Computed values

With DFT-PBEsol, we obtain for InAlPAs (P3m1) a m$_e$* of 0.09 m_e.
Calculations on RbFeO$_6$I (P312) (under an applied pressure of 10 GPa) with BLYP yield a highest spin moment of any atom of 1.614 μ_B.
With DFT-r2SCAN, we obtain for Fe2PtNiN (No. 123) a N(E) within ~0.2 eV of E$_F$ of 0.546 states/eV per atom, a near-E$_F$ spin polarization of -65.29 %, a Hill shear modulus of 69.18 GPa, a Hill-averaged Young's modulus of 187.9 GPa, a C$_{11}$ of 350.6 GPa and a C$_{12}$ of 138.0 GPa.
Calculations on IrNi4CuAl4 (Cm) with PET-OMat-S (machine-learned potential) yield a min. optical phonon freq. at Γ (imag. as negative) of 90.20 cm^-1.
Calculations on 4H-ZnS (P6$_3$mc) (+1% (11-20) biaxial strain) with PET-MAD-S 1.6 (machine-learned potential) yield a strain-induced change in total energy of 1.714 meV/atom and a mean in-plane normal stress in the tension-positive convention of 1.371 GPa.
Calculations on C19Cr2Fe3O19Sb2 (P-1) with r²SCAN+rVV10 yield a maximum first-shell bond length around carbon of 1.148 Å.
Calculations on Cd$_2$Sn$_2$SiO$_8$ (C2/m) (under an applied pressure of 2.5 GPa) with DFT-r2SCAN (remark: doubtful) yield a direction-averaged hole mass m$_h$ (harmonic mean) of 1.784 m_e.
Calculations on Mg$_2$HgZn$_2$Te$_5$ (I-4m2) with GW (G0W0@r²SCAN) yield a calculated band gap of 2.15 eV.